DFT-r2SCAN gives a (001)-oriented TcTa2RhBi12O28 surface (space group P1) (remark: may be polar) an E_surf of 0.6 J/m2.
DFT-r2SCAN predicts that the (40-3) surface of TaBr3Cl (space group C2/m) has an E_surf of 0.0 J/m2.